| compound | space group | system | functional | remark | result |
|---|---|---|---|---|---|
| distorted infinite-layer FeCaO₂ | - | - | r²SCAN | - | frequency of the lowest-lying optic mode at the zone centre 93 cm-1 |
| Fe₇Ti₅O₁₈ (iron titanium oxide) | P1, #1 | - | r2SCAN+U | without LO-TO splitting | maximum zone-center phonon frequency (no LO-TO splitting) 707 cm-1 |
| cadmium aluminum selenide | Fd3̄m, #227 | - | PBEsol, with the gap widened to HSE06's | - | electronic part of the relative permittivity after widening the bandgap to that of HSE06 6.9; static dielectric constant with the band gap corrected to the HSE06 value 11.7 |
| LaMoO₄ (lanthanum molybdenum oxide) | I4₁/a, #88 | (0 0 1) surface | r²SCAN | - | valence band maximum below the vacuum level 3.6 eV |